Calculated properties

SiH2Cl2 adsorbed on bare Ru(10-10), coverage 1.09 per nm², intact
functional: vdW-DF2
remark: the same calculation in r2SCAN+rVV10 missed its lab check; at best metastable, as a reacted form is lower in r2SCAN+rVV10
ΔE_ads (negative means binding): -0.54 eV

adsorbed MoCl4 on the Si-terminated tetragonal-phase MoSi2(112) slab with a preadsorbed CH3 coverage of 6.5 nm⁻², surface cell area 1.24 nm²
functional: optB88-vdW//rev-vdW-DF2
remark: the same calculation in rev-vdW-DF2 missed its lab check on clean surfaces; the surface itself rearranges; the layer rearranges into a higher form than its reference, and a lower one may exist; the layer has a lower arrangement that the search missed; may include a further rebuilding of the surface
binding energy to the surface (negative if bound): -0.92 eV

CF4 on clean hexagonal La2O3(0001), adsorbed without dissociation, 0.83/nm²
functional: HSE06-D3//r²SCAN+rVV10
remark: not checked against measurements
ΔE_ads (negative means binding): -0.24 eV

Ni(EtCp)2 adsorbed on Ni/Si-terminated NiSi(111) precovered with 5.2 Cl per nm², surface cell area 1.54 nm²
functional: r²SCAN+rVV10//rev-vdW-DF2
remark: the same calculation in rev-vdW-DF2 missed its lab check on clean surfaces; the layer rearranges into a higher form than its reference, and a lower one may exist; the search may have missed a lower arrangement of the layer
binding energy to the surface (negative if bound): -1.16 eV
ΔΔE_ads vs. clean surface (positive = weaker binding): 0.86 eV